Calculated properties

| formula | symmetry | system | method | remark | result |
|---|---|---|---|---|---|
| zinc-blende SnC | F-43m | (110) surface, 5.3 Å film, hydrogen-capped | GGA-PBE | - | ionization potential 4.62 eV |
| Ga2Al2As3Sb | R3m | - | PET-OMat-S (machine-learned potential) | - | shear modulus (Hill average) 35.13 GPa; Young's modulus (Hill average) 87.32 GPa; elastic constant C11 106.4 GPa; elastic constant C12 32.25 GPa; elastic constant C13 27.82 GPa; elastic constant C33 121.3 GPa |
| trigonal ordered Hf₀.₇₅Zr₀.₂₅Se₂ | #164 | 2D slab, 2L | PBE+D3(BJ) | - | ionization potential 5.46 eV |
| tetragonal TiCo₂Al | #123 | Al-site Fe, Fe doping level: 25% | LDA | - | net spin moment of the cell 5.703 μB; largest spin moment on one atom 2.697 μB |
| InBi | F-43m | - | GGA-PBEsol | - | lattice constant a 6.723 Å; density 7.078 g/cm³; mean distance to the nearest neighbour 2.911 Å; shortest distance between two atoms 2.911 Å |
| MoSe₂ | - | 2D slab | PW91 | - | computed band gap 1.45 eV |
| trigonal ordered BiTe₀.₅Se₀.₅ | #156 | Se-site I (site 1 of 3), substitution level 1/9 | PET-OMat-S (machine-learned potential) | doubtful: it includes the strain energy of another functional's geometry | substitution energy 0.18 eV |
| Pb₂Sn₂I₃Br₅ | - | 2D slab | HSEsol | doubtful: the cells may differ in a second way, such as a distortion that only some of them made, so their differences needn't come from the stated change | ionization potential 6.99 eV |
| beta-Ga₂O₃ | - | (110) surface plane, 12.0 Å thick film | PET-MAD-S 1.6 (machine-learned potential) | - | surface energy 1.77 J/m² |
| trigonal InGaNSb | #156 | (112̄0) surface plane, 7.7 Å thick film | PET-OMat-S (machine-learned potential) | - | surface energy 0.12 J/m² |
| orthorhombic ordered In₀.₈Ga₀.₂P | #44 | - | GGA-PBE | doubtful: it includes the strain energy of another functional's geometry | energy of formation -0.25 eV per atom |
| orthorhombic Cu₃TaTe₂Se₂ | #35 | - | PET-OMat-S+D3(BJ) (machine-learned potential) | - | energy of formation -0.29 eV per atom |